Task: estimate the MACE-MPA-0 (machine-learned potential) result for Ga2TaTi4V in I4/mmm (remark: doubtful: it relaxed to a cell whose proportions differ from the given one's by over 8%).
Answer: bulk elastic modulus 129 GPa

Q: What does PET-OMAD-S (machine-learned potential) give for AlRhRuTa in I-4m2?
A: The bulk elastic modulus is 231 GPa.

Q: What does DFT (PBEsol) give for B2KO6Ta in R-3?
A: The bulk elastic modulus is 53 GPa.

Q: What does DFT (r2SCAN) give for Ge2O8SiSn in Immm?
A: The bulk elastic modulus is 241 GPa.

Q: What does DFT (PBEsol) give for Nb6TaTi in Amm2?
A: The bulk elastic modulus is 175 GPa.

Q: What does hybrid DFT (HSE06) give for AgCu in I41/amd?
A: The bulk elastic modulus is 103 GPa.

Q: What does LDA+SOC give for ordered SrSe0.25S0.75 in Cmmm?
A: The bulk elastic modulus is 56 GPa.

Q: What does DFT (PBEsol) give for L12 YAl3 in Pm-3m?
A: The bulk elastic modulus is 82 GPa.

Q: What does hybrid DFT (HSE06) give for Al4LaNb2 in I4/mmm?
A: The bulk elastic modulus is 112 GPa.

Task: estimate the SevenNet-l3i5 (machine-learned potential) result for Rb2PbF2Cl2 in I4/mmm.
Answer: bulk elastic modulus 22 GPa

Task: estimate the rVV10 result for GaInSe6Zn3 in R3m.
Answer: bulk elastic modulus 49 GPa

Q: What does DFT (PBEsol) give for AlNiPSe in R3m?
A: The bulk elastic modulus is 88 GPa.

Q: What does PET-MAD-S 1.6 (machine-learned potential) give for Ca2Cl3F in Pmn21?
A: The bulk elastic modulus is 30 GPa.

Q: What does DFT (PBEsol) give for CdPb2Se4Sn in P2/m?
A: The bulk elastic modulus is 57 GPa.

Q: What does PET-OMAD-S (machine-learned potential) give for AsCaCu in P63/mmc?
A: The bulk elastic modulus is 67 GPa.

Task: estimate the PET-OMat-S (machine-learned potential) result for BiMgRb in P4/nmm.
Answer: bulk elastic modulus 17 GPa